DFT results

bare Ru(0001) slab, reaction tBuCOOH → O2CtBu* + H* (by O-H scission; tBuCOOH = pivalic acid), A = 1.01 nm² per cell
functional: rev-vdW-DF2//r²SCAN+rVV10
remark: not checked against measurements
reaction energy to the adsorbed products relative to the separated reactants (annealed surface): -2.06 eV

Mn-doped Σ13 (320)[001] symmetric tilt grain boundary in fcc Cu, area per solute atom of 0.69 nm²
functional: r2SCAN meta-GGA
remark: only its sign was checked against measurements
Rice-Wang change in work of separation per solute atom, solute at its most stable site on either fracture surface (negative if embrittling): 0.19 eV
change in work of separation per area, solute in the most favourable surface site on either side of the fracture: 0.04 J/m^2

amorphous HfO2 with 6.7 OH/nm², reaction [C4H4N]* + HfCl4 → Cl* + [C4H4N]HfCl3 at a full inhibitor layer of pyrrole (bound by pyrrole + OH* → C4H4N* + H2O; 3.3 per nm²), less one molecule per cell,, A = 1.19 nm² per cell
functional: HSE06-D3(BJ)//r²SCAN+rVV10
remark: not checked against measurements; from a constrained structure, not a true saddle; one patch of a glass that a learned potential made; the products lie above the transition state
ETS − E(separated reactants): -1.07 eV

MoP (space group P-6m2), free-standing (0001) slab, 3.98 nm thick,, conduction along [1-100] at 300 K, 25 layers of atoms, each face ending in molybdenum
functional: PBEsol + non-self-consistent spin-orbit coupling on rescaled r²SCAN geometries
remark: not checked against measurements
width-normalized ballistic conductance at ΔEF = -0.2 eV: 30.6 G₀/nm
width-normalized ballistic conductance at ΔEF = -0.1 eV: 31.4 G₀/nm
width-normalized ballistic conductance at ΔEF = +0.1 eV: 29.4 G₀/nm
width-normalized ballistic conductance at ΔEF = +0.2 eV: 28.7 G₀/nm

Mo monomer on Ta(110) with a quarter of the first-layer atoms replaced by Cr
functional: transition-state theory on RPBE with PBEsol's prefactor
remark: not checked against measurements; the added element's arrangement is assumed
rate constant k_hop(25 °C) per path, easiest direction: 3.4e-13 s⁻¹
rate constant k_hop(100 °C) per path, easiest direction: 3.3e-08 s⁻¹
rate constant k_hop(250 °C) per path, easiest direction: 0.016 s⁻¹
rate constant k_hop(400 °C) per path, easiest direction: 23 s⁻¹

gas-phase dissociation Mo(CO)(CNMe) → Mo(CNMe) + CO, CNMe: methyl isocyanide
functional: B2GP-PLYP-D3(BJ)//ωB97X-D3(BJ)
remark: not checked against measurements; a ground state's spin is unsure; spin-contaminated
BDE(0 K): 1.93 eV

gas-phase reaction Sn(acac)2 → Sn(acac) + acac, acac: acetylacetonato
functional: a collision-limit estimate on r²SCAN-D4//PBE0-D3(BJ)
remark: not checked against measurements
log10 of an upper bound on the high-pressure rate constant in s⁻¹ at 200 °C: -17.2
log10 of an upper bound on the high-pressure rate constant in s⁻¹ at 300 °C: -10.5
log10 of an upper bound on the high-pressure rate constant in s⁻¹ at 400 °C: -5.9

dissociation of adsorbed SiH2CH3 into adsorbed CH3 and SiH2 on the Si-terminated NiSi2(111) surface
functional: harmonic transition-state theory on RPBE//rev-vdW-DF2
log10 of the forward rate constant in s⁻¹ at 200 °C: -3.6
log10 of the forward rate constant in s⁻¹ at 300 °C: -0.9
log10 of the forward rate constant in s⁻¹ at 400 °C: 1.0
log10 of the backward rate constant in site⁻¹ s⁻¹ at 300 °C and unit coverages: 0.0

indium zinc oxide (amorphous, 1 In per 3 Zn), O atom (bonded to 1 In and 3 Zn; 3.09 Å from the defect) at an O vacancy holding one H (charge +1; as H on metal; the missing O was bonded to 1 In and 3 Zn; nearest metals Zn at 1.7 Å, In at 2.1 Å, Zn at 2.2 Å, Zn at 2.5 Å and Zn at 3.1 Å)
functional: r2SCAN meta-GGA
remark: not checked against measurements; a learned potential made the glass; without the cell's charged background, about 0.2 eV higher per unit of positive charge; with the core hole its sign may differ
O 1s XPS binding energy shift (initial-state approximation) referenced to the mean of all O sites in the defect-free film: 0.44 eV
initial-state ΔBE(O 1s) vs. the same atom without the defect: 0.25 eV

CoP2 (space group P21/c)
functional: RPBE//rev-vdW-DF2
remark: not checked against measurements
harmonic formation enthalpy at 298 K relative to solid Co and black P: -0.513 eV per atom

gas-phase reaction Pb(NEt2)2 → Pb(NEt2) + NEt2
functional: r²SCAN-D4//PBE0-D3(BJ)
remark: not checked against measurements
bond dissociation enthalpy (BDE) at 298 K: 164.8 kJ/mol

beta-Ga2O3 (space group C2/m), Ag atom occupying a Ga lattice site (Ag_Ga), gallium site having 6 oxygen neighbours, mean distance 2.00 Å, excess of spin-up over spin-down worth 2 μB at charge 0 and 1 μB at charge -1
functional: HSE06 hybrid DFT
remark: the host also self-traps holes; such barriers missed their lab check, and real ones can be far lower
ΔEb for hole capture, q = -1 (classical, from potential energy curves along the configuration coordinate): 0.56 eV
Marcus barrier for valence-band hole capture by the -1 charge state: 0.41 eV

electron-attachment-induced fragmentation of vapor-phase GeF4 into GeF3⁻ and neutral F
functional: PBE0-D3(BJ)//ωB97X-D3(BJ)
remark: not checked against measurements
thermochemical threshold Eth(0 K): 1.42 eV

bare NiSi(010) slab (Miller indices referred to the Pnma cell with b shortest), etch step SF6(g) → 2 F (each on 1 Si) + SF4 (on 1 Ni), where the SF4 is held only through its F, with no bond from its S to the surface (SF6 breaking its S-F bond), surface area of 1.13 nm² per cell
functional: rev-vdW-DF2//r²SCAN+rVV10
remark: not checked against measurements; a structure isn't fully relaxed; the surface is metastable, as it has a lower form
energy barrier from the adsorbed state: 0.10 eV
transition-state energy vs. reactants at infinite separation: -0.09 eV
transition-state energy relative to the final state, ETS − EFS: 4.95 eV
Ea,overall (largest rise from any state to a later one): 0.10 eV

amorphous In-Ga-Zn-O (In:Ga:Zn = 2:1:1), In atom (neighbours O at 2.05, 2.07, 2.15, 2.21 and 2.33 Å; nearest metal In at 3.16 Å; 2.75 Å from the defect) at interstitial H (charge +1; as a hydroxyl; nearest metals Ga at 2.5 Å, Zn at 2.6 Å, In at 2.7 Å, Zn at 2.8 Å and In at 3.0 Å)
functional: LAK on r²SCAN geometries
remark: such values missed their lab check, which had only other elements; a learned potential made the glass; includes a lasting rearrangement of the glass; the sign means little, as η is near 1
C_Q(¹¹⁵In): 198 MHz
ηQ: 0.98

ZrO2 in the tetragonal P42/nmc structure with Ga replacing 6.25% of the cations, charge-balanced by vacancies on 1.56% of the O sites, εxx = εyy = -2% referred to the polar phase's (111) plane, this phase's own lowest-energy orientation, one SQS realization, Zr30Ga2O63
functional: r²SCAN+rVV10
mean Z* of Ga: 3.37 e
mean Z* of Zr: 5.36 e
mean Z* of O: -2.66 e

bare alpha-Al2O3 (0001), Cl atom (bonded to Al of the surface) of reacted SiMeCl3 (split into CH3Cl2Si (on Al and O) and Cl (on Al)), θ = 0.73 nm⁻²
functional: PBEsol ΔSCF on r²SCAN+rVV10 geometries
remark: not checked against measurements; other products may be lower
core-level Cl 2p3/2 binding-energy shift (relative to Cl bonded to Si in gaseous SiMeCl3): -3.17 eV

isolated system of one neutral aluminum atom and one neutral argon atom, lowest-lying state found, measured from the free-atom dissociation limit
functional: scalar-relativistic r²SCAN
remark: not checked against measurements
interaction energy at a separation of 2.6 Å: 0.302 eV
interaction energy at a separation of 2.8 Å: 0.153 eV
interaction energy at a separation of 3 Å: 0.068 eV
interaction energy at a separation of 3.25 Å: 0.015 eV

amorphous Al2SiO5, reaction Si-O + H2O → Si-OH + H-O of one molecule with one Si-O bond, at one 1.61 Å bond picked for a low transition state, with the attacked Si bonded to 4 O, and the leaving O to 1 Si and 1 Al at an angle of 122° to the bond
functional: r²SCAN+rVV10
remark: this method missed its lab check on reaction energies; a learned potential made the glass; other bonds change too; the search is unsure in glasses with a metal; the attacked bond doesn't fully break
ΔrG at 25 °C and gas partial pressures of 1 bar each: 0.03 eV
ΔrG at 400 °C and gas partial pressures of 1 bar each: 0.67 eV
ΔrG at 900 °C and gas partial pressures of 1 bar each: 1.48 eV

surface reaction between CoCl2* and BH2* giving CoCl* and BH2Cl* on cobalt (0001)
functional: RPBE//rev-vdW-DF2
remark: this method puts whole depositions too far uphill
ΔE of reaction with adsorbates at infinite separation: 0.03 eV

HfO2 in the tetragonal P42/nmc structure with Sc replacing 12.5% of the cations, charge-balanced by vacancies on 3.12% of the O sites, εxx = εyy = -2% referred to the polar phase's (111) plane, this phase's own lowest-energy orientation, one SQS realization, Hf28Sc4O62
functional: DFT (PBEsol)
remark: not checked against measurements; the tetragonal cell is distorted, and is tetragonal only on average
ε∞ (mean): 5.08

α-Si3N4, interstitial Al (Al_i)
functional: r2SCAN meta-GGA
remark: the spin is unsure; a lower state may be missing; the guest may have taken a host atom's site
unpaired electron number in the q = +1 state: 0.0
unpaired electron number in the q = 0 state: 1
unpaired electron number in the q = -1 state: 0.0
Al site-projected magnetic moment inside the PAW augmentation sphere, defect charge 0: 0.00 μ_B

amorphous-phase InGaZnO4, Ga atom (bonded to 5 O; 2.61 Å from the defect) at an O vacancy holding two H (charge +2; as one H on metal and a hydroxyl; the missing O was bonded to 2 In, 1 Ga and 1 Zn; nearest metals Ga at 2.0 Å, In at 2.2 Å, Zn at 2.5 Å, In at 2.5 Å and Zn at 3.2 Å)
functional: r2SCAN meta-GGA
remark: not checked against measurements; a learned potential made the glass; without the cell's charged background, about 0.2 eV higher per unit of positive charge; with the core hole its sign may differ
Ga 1s XPS binding energy shift (initial-state approximation) referenced to the mean of all Ga sites in the defect-free film: -0.01 eV
initial-state ΔBE(Ga 1s) vs. the same atom without the defect: 0.44 eV

a random hcp Ru0.667Rh0.333 alloy
functional: r2SCAN meta-GGA
lattice parameter a: 2.706 angstrom
lattice constant c: 4.280 Å
average Rh-Rh bond length: 2.691 angstrom
Rh-Ru bond length (average): 2.683 angstrom
average Ru-Ru bond length: 2.669 angstrom

an O vacancy with 2 N in place of 2 O beside it near the interface of amorphous Al2O3 on amorphous InGaZnO4, 1.2 Å into the amorphous Al2O3 from interface 1
functional: HSE06 hybrid DFT
remark: one site in one model; the defect moves or rebonds away from this site; this method missed its lab check
isotropic part of the 14N hyperfine tensor at the atom with the largest spin, charge state +3: 35.6 MHz

clean C54-TiSi2(001) relative to a-SiO2 with a surface coverage of 4.1 OH nm⁻², initial uptake of tricarbonyl(trimethylenemethane)ruthenium after the inhibitor acetylacetone (enol) (100 Pa; a layer with a one-molecule gap in each cell wherever it stays), under 10 Pa of precursor
functional: transition-state theory on rev-vdW-DF2//r²SCAN+rVV10 (no better than guessing on published processes)
remark: this method missed its lab check on sticking probabilities; first steps on ideal surfaces, not a film's selectivity; one patch of a glass that a learned potential made; the reference surface relaxed to a lower form; the slab has a lower form; this approach missed its lab check on selectivity; uptake on TiSi2(001) is rough
decimal log of the ratio of uptake rates on TiSi2(001) and on SiO2 at 150 °C: 8.7

amorphous SiO2 with 4.1 OH per nm², N atom (in a molecule with no bond to the surface; bonded to 2 C and Sn; accepting an H bond from O) of intact adsorbed Sn(NMe2)4, coverage 0.69 per nm²
functional: PBEsol ΔSCF on r²SCAN+rVV10 geometries
remark: its lab check passed, but had no case like this; one small patch, and a learned potential made the glass; the surface is metastable, as it has a lower form; at best metastable, as a reacted form is lower
N 1s core-level binding energy (CLBE, from the surface's pre-adsorption vacuum level, aligned to one measured peak): 404.84 eV

isolated Bi atom on a suspended pristine 1T-SnS2 monolayer
functional: rev-vdW-DF2 on r²SCAN+rVV10 geometries
remark: the same calculation in r2SCAN+rVV10 missed its lab check; may not be converged
adsorption energy at the most stable site, relative to the isolated atom (positive = bound): 1.97 eV
penetration transition-state energy vs. free atom: 1.68 eV

dissociation step *CHCCH → *CHC + *CH on the (111) facet of Ir
functional: harmonic transition-state theory on RPBE//rev-vdW-DF2
log10 of the forward rate constant in s⁻¹ at 200 °C: 0.1
log10 of the forward rate constant in s⁻¹ at 300 °C: 2.4
log10 of the forward rate constant in s⁻¹ at 400 °C: 4.0
log10 of the backward rate constant in site⁻¹ s⁻¹ at 300 °C and unit coverages: 0.9

Ga-substituted wurtzite AlN (66.7% cation-site substitution), stress-free, one Ga32Al16N48 SQS, homogeneous ferroelectric reversal along the path through the layered-hexagonal nonpolar reference
functional: r2SCAN meta-GGA
ferroelectric polarization Ps along c, half of the total reversal 2P_s: 134.7 μC cm⁻²

Si(NHSiH3)2F-NHSiH3 + H2SO4 reaction in water (Si–N bond breaking, silicon nitride cluster model), 3 further explicit waters, etchant at 1 mol/L, its parts already together, a second alternative to the lowest path found, associative path
functional: ωB97M-V/C-PCM//B3LYP-D4
remark: this method missed its lab check; rough, as a constrained structure stands in for a saddle; ωB97M-V's Si-N barriers are far below those from measured etch rates
Gibbs energy of activation at 25 °C taken as the largest increase from the reactants or any preceding minimum: 45.7 kJ/mol

amorphous In-Ga-Zn oxide (In:Ga:Zn = 1:2:1), Ga atom (bonded to 5 O; 3.88 Å from the defect) at interstitial H (charge +1; as a hydroxyl; nearest metals Zn at 2.3 Å, Ga at 2.5 Å, In at 2.7 Å, Zn at 2.8 Å and Ga at 3.0 Å)
functional: LAK on r²SCAN geometries
remark: such values missed their lab check; a learned potential made the glass; includes a lasting rearrangement of the glass
nuclear quadrupole coupling constant C_Q of ⁷¹Ga: 10.7 MHz